Calculated properties

AgCuHgSnSe$_{4}$ (I$\bar{4}$, tetragonal) | r2SCAN+rVV10 | mean Bader charge (Ag) 0.31 e | mean Bader charge (Cu) 0.44 e | mean Bader charge (Hg) 0.41 e | mean Bader charge (Sn) 1.23 e | mean Bader charge (Se) -0.60 e
CePdCl$_{6}$ (P$\bar{1}$, triclinic) | r2SCAN+rVV10 | mean Bader charge (Ce) 2.19 e | mean Bader charge (Pd) 0.79 e | mean Bader charge (Cl) -0.50 e
EuPdGa$_{3}$ (Cmcm, orthorhombic) | r2SCAN | mean Bader charge (Eu) 1.36 e | mean Bader charge (Pd) -0.92 e | mean Bader charge (Ga) -0.15 e
La$_{4}$AuGaO (Cmcm, orthorhombic) | r2SCAN | mean Bader charge (La) 1.35 e | mean Bader charge (Au) -2.06 e | mean Bader charge (Ga) -1.89 e | mean Bader charge (O) -1.45 e
C$_{13}$H$_{13}$FO$_{4}$ (P2$_{1}$, monoclinic) | r2SCAN+rVV10 | mean Bader charge (C) 0.32 e | mean Bader charge (H) 0.07 e | mean Bader charge (O) -1.09 e | mean Bader charge (F) -0.67 e
Cu$_{2}$AgSn (Fm$\bar{3}$m, cubic) | r2SCAN | mean Bader charge (Cu) 0.00 e | mean Bader charge (Ag) -0.14 e | mean Bader charge (Sn) 0.15 e
LaPtIn (Pnma, orthorhombic) | r2SCAN | mean Bader charge (La) 1.50 e | mean Bader charge (Pt) -1.64 e | mean Bader charge (In) 0.14 e
C$_{8}$H$_{7}$N$_{3}$ (P2$_{1}$/c, monoclinic) | r2SCAN+rVV10 | mean Bader charge (C) 0.29 e | mean Bader charge (H) 0.23 e | mean Bader charge (N) -1.30 e
MgNiZn$_{2}$ (I4/mmm, tetragonal) | r2SCAN | mean Bader charge (Mg) 1.58 e | mean Bader charge (Ni) -0.84 e | mean Bader charge (Zn) -0.37 e
H5K4Rb (C2/m, monoclinic) | r2SCAN | mean Bader charge (Rb) 0.77 e | mean Bader charge (K) 0.79 e | mean Bader charge (H) -0.78 e
Fr$_{2}$CuF$_{8}$ (I4/mmm, tetragonal) | r2SCAN | mean Bader charge (Fr) 0.96 e | mean Bader charge (Cu) 1.82 e | mean Bader charge (F) -0.47 e
Rb3CdPb4 (Pmmn) | r2SCAN | mean Bader charge (Rb) 0.74 e | mean Bader charge (Cd) -0.19 e | mean Bader charge (Pb) -0.50 e